Calculated properties

compound, space group, case, method, remark, result
WMoIrAg, Pmm2, -0.8% [100] uniaxial strain, DFT-LDA, -, volume 14.8 Å³ per atom
Ti3TaNb2C6, P2/m, -, r2SCAN meta-GGA, -, lattice constant a 5.396 Å; lattice constant b 3.120 Å; lattice constant c 7.640 Å; density 7.518 g/cm³; mean distance to the nearest neighbour 2.178 Å; β of the conventional cell 90.08 °
ordered Ga0.5Al0.5P, Pmn21, -, PET-MAD-S 1.6 (machine-learned potential), -, shear modulus (Hill average) 48.72 GPa; Young's modulus (Hill average) 121.7 GPa; Poisson's ratio (Hill average) 0.249; Vickers hardness (empirical estimate) 7.357 GPa; longitudinal speed of sound in a polycrystal 6.723 km/s; transverse speed of sound in a polycrystal 3.888 km/s
ordered LiGa0.5Al0.5O2, C2/m, +1.5% equibiaxial strain in (010), DFT (PBE), -, mean electron effective mass 0.45 electron masses
zinc silicon nitride (ZnSiN2), P3m1, -, GW (G0W0 from PBE), -, computed band gap 1.75 eV
K2Sb2Al2O7, P-3m1, -, DFT (PBEsol), without LO-TO splitting, highest zone-center phonon frequency 987 cm⁻¹
WSSe, -, "atomically thin sheet, isotropic in-plane strain of -1.2%", HSE06@PBE, doubtful, ionization potential 5.92 eV
Nb4Mn5Ni3, P-6m2, -, DFT (PBE), -, net magnetic moment 0.00 μB per atom